Calculated properties

Task: estimate the HISS + one-dimensional multiphonon theory with HSE06 coupling result for Si on the Ga site complexed with a vacancy on the Ga sublattice in InGaZnO4 (indium gallium zinc oxide) [P2/m] (with its cations ordered, net spin 1 μB at charge -1 and 0 μB at charge -2, in a metastable form at charge -1) (remark: one charge is never the lowest (negative U); from an extrapolated curve; near or past the s-wave limit, so it only shows fast capture; depends on where the coupling is taken; such values missed their lab check badly, and real capture can be far faster).
Answer: hole capture cross section by direct multiphonon emission at 300 K for the defect in charge state -2 9.9e-15 cm²

Q: What does HISS + one-dimensional multiphonon theory with HSE06 coupling give for Ga on the Al site complexed with a vacancy on the N sublattice in wurtzite aluminium nitride (net spin 1 μB at charge 0 and 0 μB at charge -1, in a metastable form at charge 0) (remark: such values missed their lab check badly, and real capture can be far faster)?
A: The electron capture cross-section σn at 300 K via direct multiphonon emission, defect charge q = 0 before capture is 6.4e-19 cm².